Calculated properties

L10 TiAl, -0.5% uniaxial strain along [001]
functional: TPSS
electronic density of states near the Fermi level (within about 0.2 eV): 0.885 states/eV per atom
average band velocity magnitude at E_F: 3.738 10⁵ m/s

Cd6S2Se3Te (#6), -0.8% uniaxial strain along [001]
functional: PBEsol+D3
electron band mass: 0.07 m₀

kyanite (Al2SiO5) (P-1), -3.6% biaxial strain in the (100) plane
functional: PBEsol
electron band mass: 0.42 m₀

HfTa2C (#65), Cmmm order with 44% unlike pairs
functional: SevenNet-l3i5 (machine-learned potential)
formation energy per atom: -0.27 eV atom⁻¹

MnCoBi3 (Cmmm), on the lattice of MnRhBi3
functional: PBEsol
remark: doubtful: it relaxed to a cell whose proportions differ from the given one's by over 8%
electronic density of states near the Fermi level (within about 0.2 eV): 0.614 states/eV per atom
spin polarisation near the Fermi level: -2.36 %
largest atomic spin magnetic moment: 3.656 Bohr magnetons

Cd6Zn2Se5Te3 (P3m1), +2.25% shear strain between [0001] and [1-100]
functional: Stillinger-Weber (force field)
strain energy per atom: 1.026 meV per atom
shearing stress (τ): 0.515 GPa

Ti3Sn (#221), -2.4% biaxial strain in the (110) plane
functional: r2SCAN
remark: doubtful
average band velocity magnitude at E_F: 1.936 10⁵ m/s

HgCd4SSe4 (R3m), on the lattice of HgZn4SSe4
functional: PBEsol
remark: doubtful: the gap is so narrow that the bands may be inverted
electron band mass: 0.04 m₀